[r²SCAN+rVV10] C8H4Cr2Se8P2 [#64]: ΔHf = 0.68 eV per atom
[PBEsol] Ga6N2P3Sb [#6]: ΔHf = -0.20 eV per atom
[SevenNet-0 (machine-learned potential)] Hf4MgN2Se [P-6m2]: ΔHf = -1.20 eV per atom
[MS-PBEl] Sc3Rh2Pt [#123]: ΔHf = -1.10 eV per atom